First-principles data

1. Mg3Hf3Ir3In2Ga [Imm2]: r2SCAN+rVV10 (remark: doubtful) effective mass of electrons 1.07 mₑ
2. Cd6Se3STe2 [C2]: r2SCAN+D4 effective mass of electrons 0.10 mₑ
3. Pb7S2Se3Te2 [R3m]: AM05 effective mass of electrons 0.48 mₑ
4. InB4PSb2As2 [P1]: DFT-PBEsol effective mass of electrons 0.37 mₑ
5. Be2CuAlS4 [I-42m]: DFT-PBEsol effective mass of electrons 0.42 mₑ
6. PbSn3Te4 [Cmmm]: mBJ (remark: doubtful) effective mass of electrons 0.13 mₑ
7. Zr2PtS4Se2 [C2/m]: r2SCAN+D3(BJ) (remark: doubtful) effective mass of electrons 0.41 mₑ
8. Sr3NF3 [Pm-3m]: DFT-PBEsol effective mass of electrons 0.39 mₑ